1. chalcopyrite CdSiAs2, +4.5% shear strain between [110] and [001]: DFT-r2SCAN lowest q = 0 optical phonon frequency ν_opt (minus sign if imaginary) 50.69 cm-1
2. rhombohedral Sb2Te3, +2.4% shear strain between [11-20] and [0001]: DFT (LDA) lowest q = 0 optical phonon frequency ν_opt (minus sign if imaginary) 50.58 cm-1
3. BiCuNa2 in Cmcm, No. 63: DFT-PBEsol lowest q = 0 optical phonon frequency ν_opt (minus sign if imaginary) 55.74 cm-1
4. CdGaSbS in R3m: PET-MAD-S 1.6 (machine-learned potential) lowest q = 0 optical phonon frequency ν_opt (minus sign if imaginary) 46.25 cm-1